Simulation summary

## purple plague (AuAl2) [Fm-3m], Al_i^{0}, gold-rich, 24 atoms/cell
PBEsol results
energy of formation: 2.0 eV

## TaMoSe4 [P-6m2], I_Se (next to 3 Mo), 1/16 substitution
rev-vdW-DF2 results
density of states within about 0.4 eV of the Fermi energy: 0.406 states/eV per atom

## 4H-Ag [P63/mmc], (0001) surface plane, film 11.9 angstroms in thickness
PBE results
surface energy γ: 0.7 J/m2
experiment: Ag (Fm-3m): mean surface energy = 1.14 J/m² (crystal-vapor)

## diamond-cubic Ge [Fd-3m], P substituting for Ge, 1 in 54
PBE results
remark: doubtful
substitution energy E_sub: 0.1 eV

## PtNiCuAl2 [P3m1], (11-20) surface plane, film 4.1 angstroms in thickness
PBEsol results
theoretical band-gap energy: 0.0 eV

## HfSiC2 [P3m1], (11-20) surface, 8.2 Å film
PBE results
remark: doubtful: it includes the strain energy of another functional's geometry
surface energy γ: 1.6 J/m2

## bcc K
AM05 results
density of states within about 0.2 eV of the Fermi energy: 0.748 states/eV per atom
avg. Fermi velocity v_F: 8.344 10⁵ m/s

## Co3O4 [I41/amd], In_Co (6-fold site), 1/12 substitution
PBEsol results
unit-cell edge length a: 5.727 Å
unit-cell edge length c: 8.074 Å
mean distance between the dopant and its 6 nearest neighbours: 2.122 Å
relative change in volume per atom: 4.138 %

## HfIn [Pnma], (010) surface plane, film 6.1 angstroms in thickness
PBEsol results
surface energy γ: 1.5 J/m2

## Fe2PtPd [Pmmm], (110) surface plane, film 4.3 angstroms in thickness
LDA results
net spin moment: 1.7 μB per atom

## B-Ta2O5, (001) surface plane, film 8.0 angstroms in thickness
SCAN results
valence band maximum below the vacuum level: 8.7 eV

## Zn3S2Se [Imm2], (010) surface plane, film 17.3 angstroms in thickness
HSE06@PBE results
theoretical band-gap energy: 3.0 eV